Calculations on Ca3BN3 in P4/mmm with r2SCAN meta-GGA yield a lowest zone-centre optic mode frequency (negative when imaginary) of 109.2 cm⁻¹, a Tr(κL)/3 at 300 K of 10.96 W m⁻¹ K⁻¹, a κL (⊥ c, 300 K) of 13.63 W m⁻¹ K⁻¹, a lattice thermal conductivity κL along c at 300 K of 5.606 W m⁻¹ K⁻¹ and a mean phonon thermal conductivity κph at 300 K, excluding phonon-isotope scattering of 11.24 W m⁻¹ K⁻¹.
Calculations on RbMgInF4 in I4mm with DFT (PBEsol) yield a CBM effective mass of 0.59 m_e.
Calculations on Sn7C in Pmm2 with HSE06 hybrid DFT (remark: without LO-TO splitting) yield a maximum zone-center phonon frequency (no LO-TO splitting) of 523 cm⁻¹.
With MACE-MPA-0 (machine-learned potential), we obtain for hafnium germanate (HfGeO4) in Cmmm (remark: without LO-TO splitting) a maximum zone-center phonon frequency (no LO-TO splitting) of 763 cm⁻¹.